Relaxed structures from a DFT study of these cases, among others:
- the reaction 1/2 S2(g) → S(surface) on initially bare Si(100), with buckled dimers (p(2×2)), after adsorbing 0.8 S per nm²
- the reaction S(g) → S(surface) on initially bare Si(100), with buckled dimers (p(2×2)), after adsorbing 0.8 S per nm²
- the reaction H2S(g) → S(surface) + H2(g) on initially bare Si(100), with buckled dimers (p(2×2)), after adsorbing 0.8 S per nm²
- the removal of one surface atom as Si(g) on initially bare Si(100), with buckled dimers (p(2×2)), after adsorbing 0.8 S per nm²
- the removal of one surface atom as SiS(g) on initially bare Si(100), with buckled dimers (p(2×2)), after adsorbing 0.8 S per nm²
- the removal of one surface atom as Si(g) on bare Si(100), with buckled dimers (p(2×2))
- the reaction 1/2 S2(g) → S(surface) on initially bare Si(100), with buckled dimers (p(2×2)), after adsorbing 1.7 S per nm²
- the reaction S(g) → S(surface) on initially bare Si(100), with buckled dimers (p(2×2)), after adsorbing 1.7 S per nm²

They can include metastable forms and reference structures, such as a clean host or a free molecule. Learned potentials proposed many of the starting structures, and made any amorphous part.

The surface at one coverage (H16SSi56), relaxed in r2SCAN+rVV10 with the first 32 atoms held:
73
Lattice="10.8715 0 0 0 10.8715 0 0 0 29" pbc="T T F"
H 0.814 0.797 2.007
H 6.227 0.815 2
H 1.92 1.904 2.007
H 7.338 1.927 2
H 3.515 3.532 2.007
H 8.969 3.509 2
H 4.622 4.638 2.007
H 10.08 4.62 2
H 6.25 6.233 2.007
H 0.791 6.251 2
H 7.356 7.339 2.007
H 1.903 7.362 2
H 3.533 8.945 2
H 8.951 8.968 2.007
H 4.644 10.056 2
H 10.057 10.074 2.007
Si 0 0 2.929
Si 5.436 0 2.929
Si 2.718 2.718 2.929
Si 8.154 2.718 2.929
Si 0 5.436 2.929
Si 5.436 5.436 2.929
Si 2.718 8.154 2.929
Si 8.154 8.154 2.929
Si 4.077 1.359 4.287
Si 9.513 1.359 4.287
Si 1.359 4.077 4.287
Si 6.795 4.077 4.287
Si 4.077 6.795 4.287
Si 9.513 6.795 4.287
Si 1.359 9.513 4.287
Si 6.795 9.513 4.287
Si 8.14 0.012 5.637
Si 5.474 2.677 5.638
Si 2.706 5.45 5.637
Si 0.041 8.116 5.638
Si 5.389 8.2 5.648
Si 10.839 2.751 5.652
Si 8.164 5.425 5.65
Si 2.729 10.86 5.652
Si 1.346 1.371 6.932
Si 4.093 4.063 6.896
Si 6.771 6.818 6.91
Si 9.526 9.496 6.896
Si 6.806 1.335 7.082
Si 9.5 4.09 7.098
Si 1.383 6.784 7.082
Si 4.058 9.532 7.114
Si 2.756 2.705 8.236
Si 5.435 5.431 8.231
Si 8.159 8.155 8.231
Si 0.012 10.833 8.236
Si 5.447 0.008 8.515
Si 8.129 2.722 8.486
Si 10.867 5.46 8.486
Si 2.71 8.143 8.515
Si 9.554 1.278 9.725
Si 1.441 4.036 9.725
Si 4.094 1.519 9.766
Si 6.643 4.074 9.767
Si 4.238 6.801 9.771
Si 9.515 6.947 9.767
Si 6.788 9.352 9.77
Si 1.199 9.495 9.766
Si 3.511 4.73 10.523
Si 7.456 6.133 10.488
Si 8.86 10.079 10.523
Si 2.237 0.481 10.761
Si 0.606 2.113 10.757
Si 5.885 7.704 11.229
Si 5.038 3.127 11.253
Si 10.461 8.551 11.254
S 1.394 1.324 12.595

The surface at one coverage (H16S2Si56), relaxed in r2SCAN+rVV10 with the first 32 atoms held:
74
Lattice="10.8715 0 0 0 10.8715 0 0 0 29" pbc="T T F"
H 0.814 0.797 2.007
H 6.227 0.815 2
H 1.92 1.904 2.007
H 7.338 1.927 2
H 3.515 3.532 2.007
H 8.969 3.509 2
H 4.622 4.638 2.007
H 10.08 4.62 2
H 6.25 6.233 2.007
H 0.791 6.251 2
H 7.356 7.339 2.007
H 1.903 7.362 2
H 3.533 8.945 2
H 8.951 8.968 2.007
H 4.644 10.056 2
H 10.057 10.074 2.007
Si 0 0 2.929
Si 5.436 0 2.929
Si 2.718 2.718 2.929
Si 8.154 2.718 2.929
Si 0 5.436 2.929
Si 5.436 5.436 2.929
Si 2.718 8.154 2.929
Si 8.154 8.154 2.929
Si 4.077 1.359 4.287
Si 9.513 1.359 4.287
Si 1.359 4.077 4.287
Si 6.795 4.077 4.287
Si 4.077 6.795 4.287
Si 9.513 6.795 4.287
Si 1.359 9.513 4.287
Si 6.795 9.513 4.287
Si 8.138 0.016 5.629
Si 5.468 2.685 5.631
Si 2.701 5.453 5.629
Si 0.032 8.122 5.633
Si 10.84 2.75 5.657
Si 8.167 5.423 5.657
Si 5.404 8.185 5.657
Si 2.731 10.858 5.657
Si 1.347 1.37 6.94
Si 4.084 4.07 6.886
Si 6.784 6.807 6.94
Si 9.52 9.506 6.89
Si 6.808 1.346 7.063
Si 9.504 4.087 7.113
Si 1.371 6.783 7.064
Si 4.066 9.521 7.113
Si 2.765 2.704 8.234
Si 5.449 5.388 8.234
Si 8.199 8.142 8.239
Si 0.011 10.826 8.239
Si 5.443 0.034 8.492
Si 8.12 2.711 8.492
Si 0.008 5.47 8.494
Si 2.684 8.146 8.494
Si 9.562 1.28 9.734
Si 1.442 4.024 9.73
Si 4.13 6.712 9.73
Si 6.873 9.463 9.734
Si 4.099 1.522 9.773
Si 6.631 4.055 9.773
Si 9.533 6.958 9.777
Si 1.196 9.493 9.777
Si 3.519 4.635 10.558
Si 8.949 10.076 10.562
Si 2.248 0.472 10.759
Si 0.614 2.104 10.755
Si 7.682 5.906 10.759
Si 6.049 7.539 10.755
Si 5.078 3.076 11.292
Si 10.508 8.517 11.294
S 1.405 1.317 12.592
S 6.837 6.748 12.593

The surface at one coverage (H16S4Si56), relaxed in r2SCAN+rVV10 with the first 32 atoms held:
76
Lattice="10.8715 0 0 0 10.8715 0 0 0 29" pbc="T T F"
H 0.814 0.797 2.007
H 6.227 0.815 2
H 1.92 1.904 2.007
H 7.338 1.927 2
H 3.515 3.532 2.007
H 8.969 3.509 2
H 4.622 4.638 2.007
H 10.08 4.62 2
H 6.25 6.233 2.007
H 0.791 6.251 2
H 7.356 7.339 2.007
H 1.903 7.362 2
H 3.533 8.945 2
H 8.951 8.968 2.007
H 4.644 10.056 2
H 10.057 10.074 2.007
Si 0 0 2.929
Si 5.436 0 2.929
Si 2.718 2.718 2.929
Si 8.154 2.718 2.929
Si 0 5.436 2.929
Si 5.436 5.436 2.929
Si 2.718 8.154 2.929
Si 8.154 8.154 2.929
Si 4.077 1.359 4.287
Si 9.513 1.359 4.287
Si 1.359 4.077 4.287
Si 6.795 4.077 4.287
Si 4.077 6.795 4.287
Si 9.513 6.795 4.287
Si 1.359 9.513 4.287
Si 6.795 9.513 4.287
Si 5.444 2.709 5.647
Si 10.832 2.758 5.639
Si 8.17 5.419 5.639
Si 0.009 8.145 5.647
Si 5.396 8.194 5.639
Si 2.735 10.855 5.639
Si 2.729 5.425 5.651
Si 8.165 10.861 5.651
Si 1.345 1.372 6.892
Si 6.781 6.808 6.892
Si 6.805 1.349 7.011
Si 4.09 4.064 7.008
Si 1.369 6.785 7.011
Si 9.526 9.5 7.008
Si 9.5 4.09 7.092
Si 4.064 9.525 7.092
Si 0.066 0.023 8.291
Si 2.695 2.652 8.291
Si 5.502 5.459 8.291
Si 8.131 8.087 8.291
Si 5.459 0.046 8.438
Si 8.108 2.694 8.438
Si 0.024 5.481 8.438
Si 2.672 8.13 8.438
Si 9.564 1.333 9.712
Si 1.385 4.026 9.712
Si 4.128 6.769 9.712
Si 6.821 9.462 9.712
Si 4.08 1.448 9.765
Si 6.706 4.074 9.764
Si 9.516 6.884 9.765
Si 1.27 9.509 9.764
Si 3.465 4.689 10.526
Si 8.9 10.125 10.526
Si 8.169 5.42 10.999
Si 2.733 10.856 10.999
Si 0.047 2.671 11.065
Si 5.483 8.106 11.065
Si 5.026 3.128 11.152
Si 10.461 8.564 11.151
S 9.544 4.046 12.227
S 4.108 9.482 12.227
S 1.38 1.337 12.273
S 6.816 6.773 12.273

The surface at one coverage (H16S8Si56), relaxed in r2SCAN+rVV10 with the first 32 atoms held:
80
Lattice="10.8715 0 0 0 10.8715 0 0 0 29" pbc="T T F"
H 0.814 0.797 2.007
H 6.227 0.815 2
H 1.92 1.904 2.007
H 7.338 1.927 2
H 3.515 3.532 2.007
H 8.969 3.509 2
H 4.622 4.638 2.007
H 10.08 4.62 2
H 6.25 6.233 2.007
H 0.791 6.251 2
H 7.356 7.339 2.007
H 1.903 7.362 2
H 3.533 8.945 2
H 8.951 8.968 2.007
H 4.644 10.056 2
H 10.057 10.074 2.007
Si 0 0 2.929
Si 5.436 0 2.929
Si 2.718 2.718 2.929
Si 8.154 2.718 2.929
Si 0 5.436 2.929
Si 5.436 5.436 2.929
Si 2.718 8.154 2.929
Si 8.154 8.154 2.929
Si 4.077 1.359 4.287
Si 9.513 1.359 4.287
Si 1.359 4.077 4.287
Si 6.795 4.077 4.287
Si 4.077 6.795 4.287
Si 9.513 6.795 4.287
Si 1.359 9.513 4.287
Si 6.795 9.513 4.287
Si 5.442 2.705 5.639
Si 10.868 2.719 5.638
Si 8.139 5.463 5.634
Si 0.016 8.15 5.635
Si 2.723 10.85 5.637
Si 8.145 0.035 5.657
Si 2.723 5.404 5.655
Si 5.431 8.159 5.665
Si 1.383 1.356 6.967
Si 4.08 4.021 7.013
Si 9.477 4.079 6.961
Si 1.319 6.734 6.995
Si 6.841 6.846 7.032
Si 4.018 9.469 7.039
Si 9.591 9.592 6.957
Si 6.777 1.388 7.053
Si 5.448 5.417 8.3
Si 8.28 8.279 8.322
Si 0.053 0.059 8.378
Si 2.73 2.619 8.396
Si 8.128 2.826 8.405
Si 10.809 5.389 8.358
Si 2.638 8.051 8.391
Si 5.384 10.86 8.357
Si 6.865 9.598 9.643
Si 9.594 1.523 9.689
Si 1.269 3.94 9.668
Si 4.068 6.684 9.682
Si 9.466 6.792 9.71
Si 1.359 9.502 9.744
Si 6.784 4.221 9.821
Si 4.055 1.252 9.85
Si 5.72 7.917 10.835
Si 8.046 0.305 11.009
Si 5.423 2.746 11.008
S 10.846 2.767 10.968
Si 2.77 5.163 11.03
Si 7.612 6.138 11.051
Si 3.023 10.382 11.176
Si 10.554 7.019 11.835
Si 0.167 9.322 11.823
S 4.456 9.067 12.237
S 6.789 1.585 12.271
S 4.067 3.909 12.289
S 9.046 9.93 12.446
S 1.589 6.197 12.515
S 8.859 6.051 12.84
S 1.6 10.649 12.797

The surface at one coverage (H16S12Si56), relaxed in r2SCAN+rVV10 with the first 32 atoms held:
84
Lattice="10.8715 0 0 0 10.8715 0 0 0 29" pbc="T T F"
H 0.814 0.797 2.007
H 6.227 0.815 2
H 1.92 1.904 2.007
H 7.338 1.927 2
H 3.515 3.532 2.007
H 8.969 3.509 2
H 4.622 4.638 2.007
H 10.08 4.62 2
H 6.25 6.233 2.007
H 0.791 6.251 2
H 7.356 7.339 2.007
H 1.903 7.362 2
H 3.533 8.945 2
H 8.951 8.968 2.007
H 4.644 10.056 2
H 10.057 10.074 2.007
Si 0 0 2.929
Si 5.436 0 2.929
Si 2.718 2.718 2.929
Si 8.154 2.718 2.929
Si 0 5.436 2.929
Si 5.436 5.436 2.929
Si 2.718 8.154 2.929
Si 8.154 8.154 2.929
Si 4.077 1.359 4.287
Si 9.513 1.359 4.287
Si 1.359 4.077 4.287
Si 6.795 4.077 4.287
Si 4.077 6.795 4.287
Si 9.513 6.795 4.287
Si 1.359 9.513 4.287
Si 6.795 9.513 4.287
Si 2.725 0.003 5.602
Si 5.431 2.723 5.643
Si 10.837 2.771 5.632
Si 5.466 8.136 5.638
Si 10.87 8.143 5.639
Si 2.713 5.41 5.65
Si 8.141 5.455 5.676
Si 8.157 10.861 5.676
Si 1.363 1.393 6.888
Si 4.116 9.537 6.927
Si 6.781 1.385 7.015
Si 4.061 4.051 7.027
Si 1.309 6.732 6.992
Si 9.523 9.468 7.029
Si 9.51 4.119 7.063
Si 6.805 6.819 7.078
Si 0.035 0.074 8.245
Si 2.745 8.124 8.172
Si 2.733 2.597 8.336
Si 8.118 2.757 8.394
Si 5.395 5.424 8.389
Si 5.459 10.839 8.356
Si 0.053 5.388 8.504
Si 8.294 8.049 8.485
Si 1.494 9.576 9.465
Si 4.112 6.959 9.631
Si 9.569 1.404 9.665
Si 1.317 3.803 9.732
Si 6.971 9.607 9.68
Si 4.008 1.209 9.753
Si 6.715 4.091 9.788
Si 9.634 6.601 10.095
S 10.599 8.757 10.453
S 10.762 2.683 10.89
Si 5.518 8.313 10.897
Si 5.389 2.602 11
Si 8.11 0.245 11.124
Si 2.825 10.517 11.14
Si 7.799 5.612 11.251
S 2.824 6.623 11.323
Si 2.489 4.56 11.639
S 6.8 1.556 12.251
S 6.489 6.992 12.274
S 4.313 9.468 12.271
Si 10.576 5.962 12.419
S 4.159 3.52 12.513
Si 10.766 9.384 12.519
S 1.351 0.094 12.667
S 8.841 10.175 12.941
S 8.791 4.853 12.972
S 1.169 4.576 13.29
S 0.229 7.688 13.715

The surface at one coverage (H16S16Si56), relaxed in r2SCAN+rVV10 with the first 32 atoms held:
88
Lattice="10.8715 0 0 0 10.8715 0 0 0 29" pbc="T T F"
H 0.814 0.797 2.007
H 6.227 0.815 2
H 1.92 1.904 2.007
H 7.338 1.927 2
H 3.515 3.532 2.007
H 8.969 3.509 2
H 4.622 4.638 2.007
H 10.08 4.62 2
H 6.25 6.233 2.007
H 0.791 6.251 2
H 7.356 7.339 2.007
H 1.903 7.362 2
H 3.533 8.945 2
H 8.951 8.968 2.007
H 4.644 10.056 2
H 10.057 10.074 2.007
Si 0 0 2.929
Si 5.436 0 2.929
Si 2.718 2.718 2.929
Si 8.154 2.718 2.929
Si 0 5.436 2.929
Si 5.436 5.436 2.929
Si 2.718 8.154 2.929
Si 8.154 8.154 2.929
Si 4.077 1.359 4.287
Si 9.513 1.359 4.287
Si 1.359 4.077 4.287
Si 6.795 4.077 4.287
Si 4.077 6.795 4.287
Si 9.513 6.795 4.287
Si 1.359 9.513 4.287
Si 6.795 9.513 4.287
Si 5.465 2.689 5.638
Si 10.855 2.738 5.581
Si 5.416 8.17 5.581
Si 2.712 0.004 5.655
Si 2.704 5.449 5.691
Si 8.15 5.441 5.655
Si 0.007 8.147 5.655
Si 8.168 10.858 5.693
Si 1.304 1.404 6.932
Si 6.75 6.85 6.931
Si 4.111 4.044 6.972
Si 9.549 4.058 6.979
Si 4.095 9.477 6.979
Si 6.799 1.355 7.066
Si 1.326 6.828 7.093
Si 9.546 9.479 7.056
Si 2.711 2.701 8.28
Si 5.453 5.444 8.28
Si 0.041 0.033 8.362
Si 8.229 2.709 8.384
Si 10.84 5.406 8.432
Si 8.121 8.113 8.362
Si 2.748 8.186 8.431
Si 5.444 10.797 8.384
Si 3.62 0.9 9.487
Si 7.254 4.534 9.487
Si 8.954 6.279 9.601
Si 1.875 10.072 9.601
Si 1.473 4.109 9.698
Si 4.046 6.683 9.698
Si 9.52 1.301 9.784
Si 6.853 9.505 9.782
S 8.145 0.008 10.935
S 2.737 5.418 10.931
Si 0.315 2.561 11.122
Si 5.593 7.84 11.123
S 4.011 1.466 11.516
S 6.688 4.143 11.516
S 9.083 6.733 11.708
S 1.422 9.942 11.709
Si 1.989 1.129 12.115
Si 7.025 6.165 12.114
S 10.498 3.753 12.79
S 4.407 8.534 12.793
S 9.812 0.488 13.829
S 7.675 9.209 13.834
S 2.11 1.666 14.193
Si 0.054 2.235 14.216
S 6.488 6.044 14.192
Si 5.925 8.101 14.218
S 6.758 1.396 15.317
Si 8.865 1.129 15.639
Si 7.03 10.161 15.64
S 10.111 2.778 16.135
S 5.382 8.915 16.137
S 8.703 10.328 16.973
